Computed values

| Crystal | Space group | Method | Result |
|---|---|---|---|
| Ta2VBi | #131 | r²SCAN+rVV10 | density 14.30 g/cm³; energy above competing phases 249 meV/atom; cohesive energy 5.84 eV/atom; states at Fermi level 0.29 per eV per atom |
| Ge2TcO6 | #60 | r2SCAN | density 6.43 g/cm³; energy above competing phases 43 meV/atom; cohesive energy 5.18 eV/atom |
| Cd2AlAsS2 | #44 | r²SCAN+rVV10 | density 4.51 g/cm³; energy above competing phases -10 meV/atom; cohesive energy 3.36 eV/atom |
| Ba2Mn2Fe7AlO16 | P2 | r²SCAN+U | density 4.87 g/cm³; energy above competing phases 37 meV/atom |
| KSrNi2Ti8N12 | #12 | r2SCAN | density 4.96 g/cm³; energy above competing phases 112 meV/atom; cohesive energy 5.80 eV/atom; states at Fermi level 0.19 per eV per atom |
| Sn2SiO4 | #141 | r²SCAN+rVV10 | density 4.55 g/cm³; energy above competing phases 257 meV/atom; cohesive energy 5.20 eV/atom |
| PdSi6 | P-3m1 | r2SCAN | density 3.38 g/cm³; energy above competing phases 36 meV/atom; cohesive energy 4.70 eV/atom; states at Fermi level 0.14 per eV per atom |
| LiB2CN | #62 | r2SCAN | density 2.83 g/cm³; energy above competing phases 439 meV/atom; cohesive energy 5.65 eV/atom |